Computed values

Crystal & Space group & Case & Method & Remark & Core-level As 3d binding-energy shift (relative to the perfect crystal) [eV] \\
\hline
zinc-blende GaAs & F-43m & O on As's site next to O on As's site, charge +2, atom: As with 4 Ga at 2.44 to 2.56 Å, 3.8 Å from the defect & HSE06 ΔSCF on r²SCAN geometries & such values missed their lab check; one k-point can split like atoms by about 0.3 eV & 0.47 \\